crystal; space group; theory; remark; magnetic moment [μB per atom]
NaFe6Co8Sb2; P4/mmm; r²SCAN; the magnetic order is undecided; 1.80
C2O5F2; P41212; r²SCAN+rVV10; -; 0.00